First-principles data

crystal & space group & system & theory & remark & mean C–O distance (defect C to 2 O neighbours) [Å] \\
\hline
monoclinic zirconium oxide & - & C$_\text{O}$-Ga$_\text{Zr}$ pair, C1-symmetric defect at the 3-fold O site, q = +1 & RPBE at r2SCAN's lattice & the structure may be metastable in r2SCAN & 1.437 \\
bixbyite indium sesquioxide & #206 & C$_\text{O}$-Ga$_\text{In}$ pair, C1-symmetric defect with net charge +4 & RPBE at r2SCAN's lattice & the defect has a further local mode, which wasn't calculated & 1.276 \\
HfO2 & Pca21 & C on O's site next to Mg on Hf's site, charge +2, at a 3-fold site of O, C1 symmetry & PBEsol at r2SCAN's lattice & - & 1.315 \\